{"formula": "CdAlSbSe", "sg": "R3m", "case": "(11-20) surface, 19.5 Å film", "xc": "HSE06 hybrid DFT", "calculated bandgap energy [eV]": 1.58}
{"formula": "monoclinic Ru2Co3Ni2(010) surface", "sg": "No. 8", "case": "5.3 Å film", "xc": "HSE06 hybrid DFT", "calculated bandgap energy [eV]": 0.00}
{"formula": "rhombohedral Rb2AuCl(10-10) surface", "sg": "No. 166", "case": "6.8 Å film", "xc": "HSE06 hybrid DFT", "calculated bandgap energy [eV]": 1.61}
{"formula": "full-Heusler Ba2AuSb(110) surface", "case": "8.6 Å film", "xc": "DFT (PBEsol)", "calculated bandgap energy [eV]": 0.37}
{"formula": "trigonal Hf2CN4(10-11) surface", "sg": "No. 164", "case": "5.7 Å film", "xc": "r2SCAN meta-GGA", "calculated bandgap energy [eV]": 3.19}
{"formula": "orthorhombic Sc6NiZn5", "sg": "No. 65", "xc": "HSE06 hybrid DFT", "calculated bandgap energy [eV]": 0.00}
{"formula": "orthorhombic La2YNi(110) surface", "sg": "No. 62", "case": "8.6 Å film", "xc": "DFT-LDA", "calculated bandgap energy [eV]": 0.00}
{"formula": "FeCo5Al4", "case": "(110)-oriented film, about 8 Å thick, with Sn for the outermost Al", "xc": "HSE06 hybrid DFT", "calculated bandgap energy [eV]": 0.00}
{"formula": "monoclinic Ba2Cu2BiS5(010) surface", "sg": "No. 12", "case": "8.1 Å film", "xc": "HSE06 hybrid DFT", "calculated bandgap energy [eV]": 0.00}
{"formula": "CaAg2SiS4", "sg": "I222", "xc": "mBJ", "calculated bandgap energy [eV]": 1.60}
{"formula": "HfSb2", "sg": "I4/mcm", "case": "(101) surface, 6.8 Å film", "xc": "HSE06 hybrid DFT", "calculated bandgap energy [eV]": 0.00}
{"formula": "monoclinic FeNb2O6(010) surface", "sg": "No. 12", "case": "3.7 Å film", "xc": "DFT (PBEsol)", "remark": "doubtful: the gap is so narrow that the bands may be crossed or inverted", "calculated bandgap energy [eV]": 0.02, "lab value": "bulk FeNb2O6 (columbite, Pbcn): optical gap 2.08 eV (Fe2+ to Nb5+ charge-transfer transition)"}